| formula | symmetry | system | method | remark | result |
|---|---|---|---|---|---|
| S6TiZr | Pm, monoclinic | shear strain of +5.4% between the [010] and [001] directions | rVV10 | - | ΔE vs. the undeformed cell 3.340 meV/atom; shear stress 0.941 GPa |
| ZnS | P3m1 | -1% biaxial strain in the (10-10) plane | r2SCAN+D3(BJ)-ATM | - | ΔE vs. the undeformed cell 1.727 meV/atom; average in-plane stress (σ_xx + σ_yy)/2 (tensile > 0) -1.443 GPa |
| O4SiSn | Cmmm, orthorhombic | under biaxial strain of -1.5% in the (001) plane | DFT-LDA | - | ΔE vs. the undeformed cell 6.137 meV/atom; average in-plane stress (σ_xx + σ_yy)/2 (tensile > 0) -6.815 GPa |
| MgN4NiTh2 | Pmm2, orthorhombic | shear strain of +3% between the [001] and [100] directions | PET-MAD-S 1.6 (machine-learned potential) | - | ΔE vs. the undeformed cell 1.561 meV/atom; shear stress 1.073 GPa |
| brookite O2Ti | Pbca, orthorhombic | uniaxial [001] strain of +1.6% | PET-OMat-S+D3(BJ) (machine-learned potential) | - | ΔE vs. the undeformed cell 1.668 meV/atom; stress along the uniaxial loading direction (positive for tension) 3.162 GPa |
| BaNi4Si4Sr3 | I4mm, tetragonal | under biaxial strain of +2.25% in the (100) plane | rev-vdW-DF2 | doubtful | ΔE vs. the undeformed cell 4.558 meV/atom |
| As4Hg2SiSn | I-4, tetragonal | under biaxial strain of -1% in the (001) plane | r2SCAN meta-GGA | - | ΔE vs. the undeformed cell 1.266 meV/atom; average in-plane stress (σ_xx + σ_yy)/2 (tensile > 0) -0.781 GPa |
| CsKSSb2Se3 | P1, triclinic | under biaxial strain of -0.75% in the (001) plane | SevenNet-0 (machine-learned potential) | - | ΔE vs. the undeformed cell 0.202 meV/atom; average in-plane stress (σ_xx + σ_yy)/2 (tensile > 0) -0.110 GPa |